Simulation summary

formula & symmetry & system & theory & remark & result \\
\hline
At2I & C2 & - & r²SCAN+D3(BJ) & without LO-TO splitting & highest-frequency Γ mode without LO–TO splitting 127 cm-1 \\
Pb2Zn2Se3Te & Pm & - & r2SCAN & - & conduction-band effective mass 0.25 m_e \\
NiAs-type SnCu & - & +2% biaxial strain in the (0001) plane, other dimensions held & PBEsol & - & DOS near E$_F$ (about ±0.2 eV) 0.336 states/eV per atom; average v$_F$ 11.60 10⁵ m/s; strain-induced change in total energy 9.562 meV per atom; mean in-plane stress (negative in compression) 3.887 GPa \\
Ta3In & P4/mmm & +2.4% uniaxial strain along [001], other dimensions held & r2SCAN & - & 300 K lattice-scattering resistivity in the basal plane 24.13 micro-ohm cm; phonon-limited electrical resistivity ρ$_c$ at room temperature 63.98 micro-ohm cm; EPC constant λ 0.366; electron MFP at room temperature 5.899 nm \\